## AlN (aluminum nitride), substitutional Ag on the Al site, charge -1, spin 1/2, about C3v symmetry, nucleus: Al with 4 N at 1.84 to 1.91 Å, 4.97 Å from the atom with the most spin, mean of 3 alike
r²SCAN on HSE06 geometries results
²⁷Al quadrupolar coupling constant: -3.26 MHz
N↑ − N↓ in the atom's Voronoi cell: 0.004 electrons

## alpha-aluminum oxide, substitutional Ta on the Al site, charge +1, spin 1/2, about C1 symmetry, nucleus: Al with 6 O at 1.84 to 1.99 Å, 3.54 Å from the atom with the most spin
DD-PBE0 on HSE06 geometries results
²⁷Al quadrupolar coupling constant: -3.50 MHz
N↑ − N↓ in the atom's Voronoi cell: 0.006 electrons